Relaxed structures from a DFT study of S on As's site next to Zn on Ga's site in InGaAs2 (P-4m2); In and Ga in alternate (001) planes (the real alloy is mostly random)

They can include metastable forms, forms that only their symmetry keeps from distorting, and reference structures, such as a clean host or a free molecule. Many lattices were held, and may come from another functional. Learned potentials proposed many of the starting structures, and made any amorphous part.

A supercell with the defect (107 As, 53 Ga, 54 In, 1 S and 1 Zn atoms), relaxed in r2SCAN:
216
Lattice="12.459 -12.459 0 12.459 12.459 0 0 0 17.7673" pbc="T T T"
In 8.288 -8.29 -0.001
In 12.446 -8.298 -0.001
In 12.46 -4.178 0.005
In 16.615 -4.157 0.008
In 4.156 -4.141 0.009
In 8.303 -4.141 0
In 4.188 0.026 0.021
In 8.308 0.007 0
In 12.458 -0.005 0.002
In 16.609 0.001 0.001
In 20.747 -0.01 -0.001
In 24.905 -0.001 0
In 4.189 4.135 0.021
In 8.309 4.153 0
In 12.458 4.165 0.001
In 16.609 4.158 0.001
In 8.303 8.302 -0.001
In 12.459 8.335 0.005
S 12.384 -10.38 1.586
As 12.466 -6.253 1.631
As 8.3 -6.22 1.609
As 16.611 -6.229 1.611
As 4.152 -2.069 1.612
As 8.305 -2.07 1.61
As 12.459 -2.089 1.606
As 16.611 -2.074 1.608
As 20.759 -2.079 1.608
As 4.141 2.081 1.613
As 8.313 2.08 1.609
As 12.465 2.08 1.605
As 16.617 2.08 1.607
As 20.758 2.08 1.59
As 8.305 6.23 1.609
As 12.46 6.247 1.606
As 16.611 6.233 1.608
As 12.466 10.413 1.631
Ga 6.215 2.074 2.934
Ga 10.374 -6.233 2.96
Ga 14.551 -6.233 2.997
Ga 2.092 -2.077 2.998
Ga 6.226 -2.072 2.964
Ga 10.382 -2.08 2.96
Ga 14.535 -2.072 2.963
Ga 18.683 -2.082 2.964
Ga 22.833 -2.077 2.959
Zn 2.094 2.078 2.978
Ga 10.387 2.074 2.958
Ga 14.539 2.074 2.962
Ga 18.687 2.074 2.968
Ga 22.814 2.076 2.954
Ga 6.226 6.221 2.964
Ga 10.382 6.229 2.96
Ga 14.536 6.22 2.963
Ga 18.683 6.231 2.964
As 10.411 -8.315 4.304
As 14.515 -8.31 4.285
As 6.229 -4.152 4.317
As 10.384 -4.158 4.316
As 18.687 -4.156 4.316
As 14.536 -4.139 4.317
As 2.055 0.003 4.285
As 6.22 0.005 4.311
As 10.381 -0.002 4.315
As 14.536 0.002 4.316
As 18.69 -0.002 4.316
As 22.871 0.008 4.302
As 6.221 4.144 4.312
As 14.536 4.147 4.316
As 10.382 4.153 4.315
As 18.69 4.153 4.315
As 10.384 8.308 4.315
As 14.536 8.289 4.317
In 8.319 -8.315 5.907
In 12.494 -8.289 5.924
In 16.578 -8.302 5.894
In 8.305 -4.151 5.923
In 12.461 -4.15 5.926
In 16.612 -4.154 5.927
In 20.764 -4.15 5.922
In 4.152 -4.146 5.927
In 0.034 -0.013 5.924
In 4.118 0 5.893
In 8.294 0.004 5.915
In 12.457 0.003 5.923
In 16.612 0.002 5.925
In 20.779 0.015 5.907
In 8.295 4.155 5.915
In 12.457 4.156 5.923
In 16.612 4.156 5.925
In 12.461 8.309 5.926
As 12.462 -10.38 7.52
As 8.312 -6.236 7.522
As 12.454 -6.221 7.538
As 16.613 -6.236 7.526
As 4.153 -2.065 7.526
As 8.306 -2.073 7.53
As 12.459 -2.073 7.532
As 16.613 -2.075 7.531
As 20.77 -2.065 7.521
As 4.148 2.078 7.51
As 8.304 2.079 7.527
As 12.458 2.079 7.531
As 16.612 2.079 7.531
As 20.771 2.079 7.529
As 8.306 6.231 7.529
As 12.459 6.231 7.532
As 16.613 6.232 7.532
As 12.453 10.38 7.539
Ga 10.393 -10.385 8.878
Ga 6.233 -6.234 8.88
Ga 10.381 -6.23 8.886
Ga 14.538 -6.231 8.881
Ga 2.079 -2.08 8.881
Ga 6.227 -2.079 8.882
Ga 10.381 -2.079 8.884
Ga 14.536 -2.08 8.885
Ga 18.691 -2.077 8.88
Ga 2.08 2.074 8.871
Ga 6.22 2.074 8.871
Ga 10.379 2.074 8.881
Ga 14.534 2.074 8.884
Ga 18.69 2.074 8.882
Ga 6.227 6.227 8.882
Ga 10.381 6.227 8.884
Ga 14.536 6.228 8.886
Ga 10.381 10.378 8.886
As 10.384 -8.308 10.236
As 14.537 -8.309 10.233
As 6.229 -4.156 10.24
As 10.382 -4.154 10.241
As 14.536 -4.156 10.239
As 18.689 -4.153 10.239
As 2.078 0 10.234
As 6.227 0 10.235
As 10.382 -0.001 10.237
As 14.535 -0.002 10.238
As 18.69 -0.001 10.237
As 22.843 0 10.236
As 6.227 4.149 10.235
As 10.382 4.151 10.237
As 14.535 4.152 10.238
As 18.69 4.151 10.238
As 10.382 8.304 10.24
As 14.536 8.306 10.24
In 8.309 -8.303 11.842
In 12.462 -8.304 11.84
In 8.308 -4.154 11.848
In 12.461 -4.153 11.847
In 20.767 -4.147 11.847
In 0.003 0.003 11.839
In 4.151 0.005 11.844
In 8.304 0.003 11.841
In 12.458 0.002 11.844
In 16.612 0 11.844
In 20.768 0.003 11.841
In 4.151 4.153 11.843
In 8.304 4.156 11.841
In 12.458 4.157 11.845
In 16.612 4.158 11.845
In 12.46 8.312 11.847
In 16.61 -4.158 11.851
In 4.15 -4.142 11.851
As 8.308 6.235 13.45
As 12.461 -10.38 13.452
As 8.311 -6.233 13.458
As 12.461 -6.233 13.458
As 16.604 -6.236 13.462
As 4.145 -2.064 13.463
As 8.308 -2.076 13.451
As 12.46 -2.076 13.453
As 16.612 -2.077 13.454
As 20.77 -2.068 13.457
As 4.152 2.079 13.457
As 8.307 2.079 13.45
As 12.46 2.079 13.452
As 16.611 2.079 13.452
As 20.764 2.079 13.451
As 12.46 6.234 13.453
As 16.612 6.236 13.454
As 12.461 10.392 13.457
Ga 10.383 -10.385 14.795
Ga 6.23 -6.229 14.806
Ga 10.389 -6.231 14.811
Ga 14.528 -6.243 14.825
Ga 2.068 -2.068 14.825
Ga 6.233 -2.079 14.803
Ga 10.384 -2.079 14.805
Ga 14.535 -2.083 14.808
Ga 18.689 -2.082 14.805
Ga 2.075 2.074 14.809
Ga 6.234 2.074 14.807
Ga 10.383 2.074 14.805
Ga 14.535 2.074 14.806
Ga 18.687 2.074 14.803
Ga 6.232 6.228 14.802
Ga 10.384 6.228 14.805
Ga 14.535 6.231 14.808
Ga 10.389 10.379 14.81
As 10.372 -8.321 16.168
As 14.547 -8.331 16.193
As 6.228 -4.154 16.16
As 10.383 -4.156 16.164
As 14.537 -4.16 16.167
As 18.687 -4.155 16.16
As 2.088 0.022 16.192
As 6.237 -0.007 16.153
As 10.384 -0.002 16.159
As 14.535 -0.003 16.16
As 18.681 -0.003 16.155
As 22.831 0.011 16.167
As 6.238 4.157 16.152
As 10.384 4.153 16.159
As 14.535 4.153 16.16
As 18.681 4.152 16.156
As 10.384 8.306 16.163
As 14.537 8.309 16.167
